Computed values

Compound; Case; Method; EA [eV]
zinc-blende Ge0.5Si0.5; (100) slab, Si-terminated, with Ge beneath, from the bulk band edges; HSE06; 4.06